First-principles data

- Pb₅HgTe₆ [C2/m]: hybrid DFT (HSE06) (remark: doubtful: it includes the strain energy of another functional's geometry) formation energy from the elements -0.38 eV/atom
- SrPtBi₂ [Cmmm]: PET-OMAD-S (machine-learned potential) mean atomic volume 29.4 A^3/atom
- CdHgS₂ [P4̄m2], 1 + 1 superlattice: v2-sregTM computed bandgap energy 0.47 eV
- HfTiSn₂ [P4/mmm]: optB88-vdW lowest ω_opt(Γ) (< 0 if imaginary) 79.66 cm⁻¹
- Ta₂NbIr [P4₂/mmc]: DFT (r2SCAN) a 5.160 Å, lattice constant c 5.110 Å, density 15.79 g/cm³, mean nearest-neighbor separation 2.641 Å
- Rb2TaCl3F [Immm]: DFT (r2SCAN) density of states within about 0.2 eV of the Fermi energy 0.601 states/eV per atom
- TiNi₂ [Cmcm], +2% uniaxial strain along [010]: DFT (r2SCAN) (remark: without LO-TO splitting) highest phonon wavenumber at q = 0 (without LO–TO splitting) 282 cm⁻¹
- Mg₂Ni₄AsP₃ [Amm2], +3.6% shear strain between [100] and [001]: DFT (r2SCAN) (remark: without LO-TO splitting) highest phonon wavenumber at q = 0 (without LO–TO splitting) 480 cm⁻¹
- Sr₂ZnSi₃ [Cm]: HSE03 computed bandgap energy 0.00 eV
- Na2LiTaO4 [Cm]: DFT (LDA) (remark: doubtful: the cell and its end members may not have kept one structure) energy of mixing ΔE_mix (reference states: Li₃TaO₄ and Na₃TaO₄, both in space group C2/m) 28.14 meV per atom
- ScGaSe₂O₆F₂ [Pm], on the lattice of LuScSe2O6F2: DFT (PBEsol) (remark: without LO-TO splitting) highest phonon wavenumber at q = 0 (without LO–TO splitting) 803 cm⁻¹
- In₂GaAlO₆ [P6̄m2], at 5 GPa: PBEsol+D3(BJ) mean atomic volume 11.0 A^3/atom
- Zr₂Pd [C2/m]: r2SCAN+SOC density of states within about 0.4 eV of the Fermi energy 0.667 states/eV per atom
- NaAgLiSb [P63mc], -1% biaxial strain in the (0001) plane: DFT (r2SCAN) lowest ω_opt(Γ) (< 0 if imaginary) 42.97 cm⁻¹
- CdZnSc₄O₈ [F4̄3m]: DFT (PBEsol) elastic stiffness c44 79.93 GPa, VRH Poisson's ratio 0.318, longitudinal acoustic velocity (polycrystalline average) 7.201 km s⁻¹, shear sound speed (polycrystalline) 3.717 km s⁻¹, elastic Debye temperature θ_D 536.9 K
- ZrTi₂Ag [P4/mmm]: r2SCAN+rVV10 formation energy from the elements 0.04 eV/atom
- Sn₂Ge₂S₃Se [Cm]: SevenNet-l3i5 (machine-learned potential) (remark: doubtful: it relaxed to a cell whose proportions differ from the given one's by over 8%) G_Hill 12.93 GPa, polycrystalline Young's modulus (Hill) 34.11 GPa, VRH Poisson's ratio 0.320, longitudinal acoustic velocity (polycrystalline average) 3.227 km s⁻¹, shear sound speed (polycrystalline) 1.662 km s⁻¹, elastic Debye temperature θ_D 190.1 K
- AlGaSi₂O₆ [P31m]: DFT (r2SCAN) hole eff. mass (directional harmonic avg.) 0.731 m_e, Γ-point frequency of the computational cell's topmost phonon branch 841.1 cm⁻¹, energy of mixing ΔE_mix (reference states: GaSiO₃ and AlSiO₃, both in space group P3̄1m) -20.79 meV per atom
- RuB [P-6m2]: DFT (PBEsol) elastic stiffness c13 177.1 GPa, elastic stiffness c33 764.4 GPa, elastic stiffness c44 177.6 GPa, VRH Poisson's ratio 0.255, longitudinal acoustic velocity (polycrystalline average) 7.966 km s⁻¹, shear sound speed (polycrystalline) 4.567 km s⁻¹
- Ba3In2As3P [C2]: r2SCAN+D4 hole eff. mass (directional harmonic avg.) 0.358 m_e, energy of mixing ΔE_mix (reference states: Ba₃In₂P₄ and Ba₃In₂As₄, both in space group C2/c) -6.854 meV per atom
- Pb₄SiGe₃ [R3m], on the lattice of Sn4SiGe3: DFT (r2SCAN) computed bandgap energy 0.00 eV
- InGaZnO₄ [R3m], -1.5% uniaxial strain along [11-20]: DFT (PBEsol) lowest ω_opt(Γ) (< 0 if imaginary) 85.28 cm⁻¹
- ScIrGa [P-6m2]: PET-MAD-S 1.6 (machine-learned potential) (remark: without LO-TO splitting) highest phonon wavenumber at q = 0 (without LO–TO splitting) 249 cm⁻¹
- Al3N2As [P3m1]: PET-OMAD-S (machine-learned potential) (remark: without LO-TO splitting) highest phonon wavenumber at q = 0 (without LO–TO splitting) 684 cm⁻¹
- VAl [Cmmm]: PBEsol+DMFT maximum dynamically screened moment of a d shell in the paramagnetic state 0.270 Bohr magnetons, instantaneous d-shell moment (maximum over sites) 1.875 Bohr magnetons, m*/m_band 1.326
- Rb2K3AgO2Te [Pmm2], +3% biaxial strain in the (100) plane: DFT (r2SCAN) (remark: without LO-TO splitting) highest phonon wavenumber at q = 0 (without LO–TO splitting) 507 cm⁻¹
- In₃Ga₅As₈ [P3m1]: r2SCAN+D3(BJ) formation energy from the elements -0.37 eV/atom
- NbAu₂ [Immm]: PET-MAD-S 1.6 (machine-learned potential) (remark: without LO-TO splitting) highest phonon wavenumber at q = 0 (without LO–TO splitting) 183 cm⁻¹
- Sc₂PdAuAg₂ [Amm2]: SevenNet-l3i5 (machine-learned potential) Γ-point frequency of the computational cell's topmost phonon branch 211.5 cm⁻¹, energy of mixing ΔE_mix (reference states: ScAuAg and ScPdAg, both in space group I4mm) 3.254 meV per atom
- ScMo₅ [P4/mmm]: PET-MAD-S 1.6 (machine-learned potential) lowest ω_opt(Γ) (< 0 if imaginary) 98.47 cm⁻¹
- Zn5S2SeTe2 [Cm], -1% biaxial strain in the (001) plane: DFT (r2SCAN) (remark: without LO-TO splitting) highest phonon wavenumber at q = 0 (without LO–TO splitting) 309 cm⁻¹
- MgZn₇Si₄ [P4̄3m]: DFT (r2SCAN) formation energy from the elements 0.09 eV/atom